DFT results

- Ag2RhCu in P4mm: optB88-vdW E_form 0.13 eV atom⁻¹
- Na2Al2SSe3 in C2, on the lattice of Ag2Al2SSe3: r2SCAN lowest zone-center optical phonon frequency (negative if imaginary) 43.98 cm-1, direction-averaged optical dielectric constant 4.130, orientationally averaged refractive index in the long-wavelength limit 2.032
- Ti4PtAg in P4/mmm: r2SCAN+SOC E_form -0.39 eV atom⁻¹
- strontium dioxide (SrO2) in C2/c, -2.25% biaxial strain in the (001) plane: PBEsol lowest zone-center optical phonon frequency (negative if imaginary) 106.9 cm-1
- LuScGe2O7 in C2, on the lattice of LaScGe2O7: r2SCAN50 calculated band-gap energy 8.88 eV
- TiPd7 in I4/mmm, +2.4% biaxial strain in the (100) plane: PBEsol average volume per atom 14.7 Å3/atom
- SnGe4Se4Te in R3m, +0.75% biaxial strain in the (0001) plane: r2SCAN lattice strain perpendicular to the (0001) planes -1.228 %
- BSi2As in I-42d, +0.5% biaxial strain in the (100) plane: PBEsol (remark: without LO-TO splitting) highest phonon wavenumber at q = 0 (without LO–TO splitting) 736 cm-1
- Mn4Fe2AlPb in I4/mmm: PBEsol mass density 9.080 g cm⁻³, average nearest-neighbor distance 2.603 Å, average distance from Pb to its 12 nearest neighbors 2.638 Å, average distance from Al to its 12 nearest neighbors 2.638 Å
- Mg3ZnO4 in P3m1, +1.5% biaxial strain in the (0001) plane: LDA average volume per atom 11.8 Å3/atom
- Al5P2As2Sb in R3m, at 1.5 GPa: MACE-MPA-0 (machine-learned potential) lowest zone-center optical phonon frequency (negative if imaginary) 47.03 cm-1
- AlB2PAs2 in Imm2, +2.4% uniaxial strain along [010]: PBEsol average volume per atom 15.9 Å3/atom
- LiRhSe2 in R-3m: TM hole effective mass mh* harmonically averaged over directions 1.984 m_0
- CdSbCl in P21/m: HSE06+D3(BJ) (remark: doubtful: it relaxed to a cell whose proportions differ from the given one's by over 8%) average volume per atom 28.4 Å3/atom
- MgHf3As4 in Pm-3m: WC E_form -0.88 eV atom⁻¹
- Hf2Ti2SSe7 in P3m1, +2% biaxial strain in the (0001) plane: r2SCAN+D3(BJ) (remark: without LO-TO splitting) highest phonon wavenumber at q = 0 (without LO–TO splitting) 310 cm-1